PBEsol ΔSCF on r2SCAN geometries gives C on Al's site next to La on Al's site in alpha-Al2O3 [R-3c] (charge +1, atom: Al with 6 O at 1.79 to 2.25 Å, 3.1 Å from the defect) (remark: such values missed their lab check, which had only other elements) an Al 2p BE shift vs. pristine crystal of 0.62 eV.
HSE06 ΔSCF gives an Al atom (bonded to 4 O at 1.77 to 1.82 Å; 2.1 Å from the defect's centre; 2.8 Å into the amorphous Al2O3 from the interface) at an O vacancy (charge +2; 3.3 Å into the amorphous Al2O3 from the interface) in a stack of amorphous Al2O3 on amorphous In3GaZn2O8 (remark: atoms' shifts narrowly missed their lab check; one small model of the interface; includes a wider rearrangement of the stack; the frozen core made Al's shifts 12% off in test molecules) a ΔE_B(Al 2p) relative to the same atom in the defect-free system of 0.98 eV.
PBEsol ΔSCF on HSE06 geometries predicts that an Al atom (bonded to 5 O at 1.81 to 2.00 Å; 2.7 Å from the defect's centre; 0.2 Å into the amorphous Al2O3 from the interface) at an O vacancy (charge +2; 0.5 Å into the amorphous HfO2 from the interface) in a stack of a-HfO₂-coated a-Al₂O₃ (remark: atoms' shifts narrowly missed their lab check; one small model of the interface; includes a wider rearrangement of the stack; atoms move off their sites; the frozen core made Al's shifts 12% off in test molecules) has a ΔE_B(Al 2p) relative to the same atom in the defect-free system of 0.18 eV, an Al 2p binding-energy shift excluding final-state screening, vs. the same atom with no defect of 0.17 eV and a ΔE_B^final(Al 2p), screening term only, vs. the same atom without the defect of 0.01 eV.